{"compound": "α-cristobalite SiO2(101) with 4.9 single silanols per nm²", "system": "band of the Mo-Cl stretch of Cl bonded to Mo (one mode per cell) at the reacting site before the step O-MoCl3(OH)* + H2O → O-MoCl2(OH)2* + HCl (earlier: MoCl5 binds at O-H and loses Cl as HCl, then H2O replaces the grafted group's Cl with OH, releasing HCl), 1.6 nm² cell", "method": "rev-vdW-DF2", "d_avg of the bonds involved in the stretching mode [Å]": 2.273}
{"compound": "(0001)-oriented β-Si3N4 with 6.0 NH2 and 6.0 NH surface species per nm²", "system": "band of the antisymmetric Si-N stretch of NH bonded to two Si (2 modes per cell) at the reacting site after the step N-H* + HfI4 → N-HfI3* + HI, 1.5 nm² cell", "method": "DFT (PBEsol)", "remark": "the product may have lower forms", "d_avg of the bonds involved in the stretching mode [Å]": 1.716}